formula & system & theory & remark & log10 of the net rate per site in s⁻¹ at 150 °C, ignoring competing reactions & log10 of the net rate per site in s⁻¹ at 250 °C, ignoring competing reactions & log10 of the net rate per site in s⁻¹ at 350 °C, ignoring competing reactions & log10 of the net rate per site in s⁻¹ at 450 °C, ignoring competing reactions \\
\hline
amorphous HfO2 with 6.7 OH per nm² & reaction C8H17S* + H* → OctSH at a full inhibitor layer of 1-octanethiol (bound by OctSH + OH* → C8H17S* + H2O; 4.2 per nm²), 1.19 nm² cell & transition-state theory on rev-vdW-DF2//r2SCAN+rVV10 & r2SCAN+rVV10 missed its lab check on layers' densities and losses; one patch of a glass that a learned potential made; the loss may only thin the layer & 4.5 & 7.5 & 9.2 & 10.0 \\